Calculated properties

Calculations on Al₄TeSe₂S (P3m1) with SevenNet-l3i5+D3(BJ) (machine-learned potential) (remark: without LO-TO splitting) yield a highest zone-center phonon frequency of 513 cm-1. Calculations on L11 NiCu (R-3m) (at 4 GPa) with PET-MAD-S 1.6 (machine-learned potential) yield a volume of 10.6 Å³/atom. With PBEsol, we obtain for hcp Pd (P63/mmc) (remark: without LO-TO splitting) a highest zone-center phonon frequency of 225 cm-1. Calculations on GaLiCs₂H₄F₂ (C2/m) (-2% uniaxial strain along [001]) with PBEsol (remark: doubtful) yield a hole mass (harmonic mean over directions) of 0.831 m_e. Calculations on Nb₂TiN₃ (P3̄m1) with PBEsol yield a density of states within about 0.2 eV of the Fermi level of 0.451 states/eV per atom. Calculations on RuZrSi₂ (P4/mmm) with PBE yield a theoretical band gap of 0.00 eV. With PBE+U, we obtain for Cr₄CoMn₇O₁₆ (C222) a largest spin moment on one atom of 4.580 μB. Calculations on InCu₄Ag (P6̄m2) with TPSS yield a density of states within about 0.2 eV of the Fermi level of 0.314 states/eV per atom.